First-principles data

InGaZnO₄ (IGZO) (space group P2/m), Fe_Ga, Ga and Zn ordered in rows, charge 0, spin 5/2, about Cs symmetry, nucleus: In with 6 O at 2.15 to 2.21 Å, 3.62 Å from the atom with the most spin, mean of 2 alike; DD-PBE0 on HSE06 geometries (remark: the isotropic part lacks core polarization); indium-115 isotropic HFC constant 2.44 MHz; axial component of the ¹¹⁵In hyperfine tensor, (A∥ − a_iso)/2 0.67 MHz
bixbyite indium sesquioxide, Y_In, charge +1, spin 1/2, on the In site with 6 O at a mean 2.19 Å, about C2 symmetry, nucleus: In with 6 O at 2.16 to 2.24 Å, 2.24 Å from the atom with the most spin, mean of 2 alike; HSE06 (remark: the isotropic part lacks core polarization); indium-115 isotropic HFC constant -52.9 MHz; axial component of the ¹¹⁵In hyperfine tensor, (A∥ − a_iso)/2 -1.07 MHz